| crystal | space group | system | functional | largest eigenvalue of the on-site force-constant matrix (all other atoms held fixed) [eV/Å²] | second-largest eigenvalue of the single-atom Hessian (all other atoms frozen) [eV/Å²] | smallest eigenvalue of the on-site force-constant matrix with all other atoms held fixed [eV/Å²] |
|---|---|---|---|---|---|---|
| monoclinic hafnium oxide | P2_1/c | C_O–La_Hf complex, charge +3, at a 3-fold site of O, C1 symmetry, atom: the defect's C, with 2 O and 2 Hf as neighbours | DFT (r2SCAN) | 52.0 | 44.0 | 11.8 |